DFT results

We ran r²SCAN+D3(BJ) on Ti2PdS6 (space group P-1) (remark: doubtful) and found that its hole effective mass (harmonic mean over directions) is 1.082 mₑ.

When tetragonal Ba3SnS4 (space group P4/mmm, #123) is calculated with r2SCAN, the hole effective mass (harmonic mean over directions) is 0.241 mₑ.

When monoclinic SnBi4S7 (space group Cm, #8) (-4.5% [100] uniaxial strain) is calculated with GLLB-SC, the hole effective mass (harmonic mean over directions) is 0.406 mₑ.

We ran mTASK on rhombohedral Sc4Se3Te3 (space group R-3m, #166) and found that its hole effective mass (harmonic mean over directions) is 0.397 mₑ.

We ran PBEsol on monoclinic MgZn7O8 (space group Cm, #8) and found that its hole effective mass (harmonic mean over directions) is 0.537 mₑ.

When Ba3In2O6 (space group I4/mmm) is calculated with r2SCAN, the hole effective mass (harmonic mean over directions) is 0.922 mₑ.

We ran SCAN+rVV10 on Ag4ScGaB2S8 (space group C2) and found that its hole effective mass (harmonic mean over directions) is 1.328 mₑ.

When tetragonal CuBS2 (space group I-42d, #122) is calculated with PBEsol, the hole effective mass (harmonic mean over directions) is 0.596 mₑ.

When C3H3BrO2 (space group Cmc21) (at 3 GPa) is calculated with rVV10, the hole effective mass (harmonic mean over directions) is 3.090 mₑ and the median photon energy of the optical transitions is 7.546 eV.

When CoI3 (space group C2/m) (+1.6% uniaxial strain along [010]) is calculated with LDA, the hole effective mass (harmonic mean over directions) is 1.325 mₑ, the strain energy is 1.498 meV per atom and the stress along the uniaxial loading direction (positive for tension) is 1.081 GPa.

When InAlSb2 (space group R3m) (-1% biaxial strain in the (0001) plane) is calculated with r2SCAN, the hole effective mass (harmonic mean over directions) is 0.129 mₑ, the strain energy is 2.172 meV per atom and the direction-averaged in-plane stress σ_ip (positive for tension) is -1.102 GPa.

We ran r2SCAN on TlNiAlF6 (space group P312) (remark: doubtful) and found that its hole effective mass (harmonic mean over directions) is 8.709 mₑ.

We ran BEEF-vdW on scheelite-type CaMoO4 (space group I41/a, #88) ((100) in-plane biaxial strain of +0.8%) and found that its hole effective mass (harmonic mean over directions) is 2.435 mₑ, its strain energy is 0.487 meV per atom and its direction-averaged in-plane stress σ_ip (positive for tension) is 0.952 GPa.

We ran PBEsol on tetragonal CsKH2Cl4 (space group I422, #97) (constrained to the CsKH2Br4 lattice) (remark: doubtful) and found that its hole effective mass (harmonic mean over directions) is 1.827 mₑ.

We ran r2SCAN on InNbO4 (space group P2/c) (-2% biaxial strain in the (001) plane) (remark: doubtful) and found that its hole effective mass (harmonic mean over directions) is 1.965 mₑ.

We ran MGGAC on triclinic C26H18Se2 (space group P-1, #2) (at a pressure of 4 GPa) (remark: doubtful) and found that its hole effective mass (harmonic mean over directions) is 2.500 mₑ.